Q: What does GGA-PBEsol give for Sc₂Co₂MnFeGe₄ in C222 (remark: not the ground state)?
A: The energy of mixing from ScCoFeGe2 and ScCoMnGe2 in the I-4m2 structure is 6.762 meV/atom, the Poisson's ratio (Hill average) is 0.318, the longitudinal speed of sound in a polycrystal is 5.694 km/s, the transverse speed of sound in a polycrystal is 2.939 km/s and the elastic Debye temperature is 400.6 K.